Computed values

r2SCAN predicts that Ge2InLa2Pt2Sn (001) (Immm, orthorhombic) has an adsorption energy of CH3 by r2SCAN of 0.65 eV.